Computed values

[PBEsol] lead zirconate titanate 50/50 (Pb2ZrTiO6) (space group Imm2): volume per atom = 13.3 Å³ per atom